First-principles data

With rMS-RPBEl, we obtain for V2RhS4Se2 (P3m1) a total magnetic moment per atom of 0.2 μB/atom.

With LAK, we obtain for rhombohedral PbNiC2O6 (R-3m) (pressure: 2.5 GPa) a total magnetic moment per atom of 0.2 μB/atom.

With GGA-PBEsol, we obtain for orthorhombic Mg3HfTi2Ag6 (Cmmm) (under uniaxial strain of -1% in the [100] direction) a total magnetic moment per atom of 0.2 μB/atom.

Calculations on tetragonal RhNi3Cu4 (I4/mmm) (pressure: 20 GPa) with r²SCAN+rVV10 yield a total magnetic moment per atom of 0.2 μB/atom.

With r²SCAN, we obtain for Co4Ga (I4/m) (-3.6% biaxial strain in the (001) plane) a total magnetic moment per atom of 1.3 μB/atom.

With LMBJ, we obtain for monoclinic ZrMnO4 (P21/c) a total magnetic moment per atom of 0.0 μB/atom.

With SCAN, we obtain for MnNiGa4 (P4/mmm) (on the lattice of MnNiSi4) a total magnetic moment per atom of 0.4 μB/atom.

With r²SCAN+rVV10, we obtain for monoclinic CuRuBr6 (C2/m) a total magnetic moment per atom of 0.2 μB/atom.

Calculations on monoclinic Mn3IrRhSe8 (Cm) (pressure: 2 GPa) with r²SCAN (remark: not the ground state) yield a total magnetic moment per atom of 0.8 μB/atom.

With r²SCAN, we obtain for orthorhombic Ta3MnIr4 (Cmmm) a total magnetic moment per atom of 0.2 μB/atom.

Calculations on C15 TaCo2 (Fd-3m) with r²SCAN yield a total magnetic moment per atom of 1.0 μB/atom.

Calculations on monoclinic Sc2CrMnCSi2 (Cm) (100% unlike-species pairs, Cm ordering) with v2-sregTM (remark: doubtful) yield a total magnetic moment per atom of 0.0 μB/atom.

Calculations on Ti2NiF9 (P-3m1) with HSE12 yield a total magnetic moment per atom of 0.2 μB/atom.

Calculations on orthorhombic Fe14AlSn (Cmmm) with GAM yield a total magnetic moment per atom of 2.2 μB/atom.

With HSE, we obtain for trigonal Co4In3Ni3 (P3m1) (remark: doubtful: it relaxed to a cell whose proportions differ from the given one's by over 8%) a total magnetic moment per atom of 1.1 μB/atom.

With rev-vdW-DF2, we obtain for monoclinic VSnSe4 (C2/m) a total magnetic moment per atom of 0.1 μB/atom.

Calculations on cubic CoW (Pm-3m) with PBEsol+SOC (remark: not the ground state) yield a total magnetic moment per atom of 0.7 μB/atom.

With rMS-RPBEl, we obtain for Cu4CoAl5 (P4/mmm) a total magnetic moment per atom of 0.1 μB/atom.

With r²SCAN, we obtain for tetragonal U2Cu4Bi5 (I4/mmm) (remark: not the ground state) a total magnetic moment per atom of 0.5 μB/atom.

With r²SCAN, we obtain for CoPt6Sn (P4/mmm) (-1% biaxial strain in the (001) plane) a total magnetic moment per atom of 0.5 μB/atom.

With PBEsol+SOC, we obtain for TaFe3 (Fm-3m) a total magnetic moment per atom of 1.3 μB/atom.

Calculations on tetragonal FePd4 (I4/m) (↑↑↓) with LDA yield a total magnetic moment per atom of 0.3 μB/atom.

Calculations on tetragonal Ba2SrFeO6 (I4/m) with HSE yield a total magnetic moment per atom of 0.4 μB/atom.

With HISS, we obtain for NiOF3 (C2/m) a total magnetic moment per atom of 0.4 μB/atom.

With BEEF-vdW, we obtain for trigonal W2CrTe4Se2 (P3m1) (collinear AFM, moments changing sign from one (10-10) plane to the next) a total magnetic moment per atom of 0.0 μB/atom.

Calculations on rhombohedral Zr2FeAl3 (R-3m) (uudd state) with SOGGA yield a total magnetic moment per atom of 0.0 μB/atom.

Calculations on W2MnPd9 (P4/mmm) with GGA-PBEsol yield a total magnetic moment per atom of 0.5 μB/atom.

Calculations on orthorhombic Mn3Al2Ge (Cmmm) with LDA yield a total magnetic moment per atom of 1.1 μB/atom.

Calculations on monoclinic Cr2TiTe2Se2 (Cm) (under uniaxial strain of -1% in the [100] direction) with SOGGA11 yield a total magnetic moment per atom of 0.9 μB/atom.

Calculations on cubic RuFeCoGa (F-43m) with HISS yield a total magnetic moment per atom of 1.2 μB/atom.

With GGA-PBEsol, we obtain for trigonal CoNiAg (P3m1) (keeping the CoNiCu lattice) a total magnetic moment per atom of 0.7 μB/atom.

Calculations on Li2Co2TeO6 (C2/m) with r²SCAN yield a total magnetic moment per atom of 0.5 μB/atom.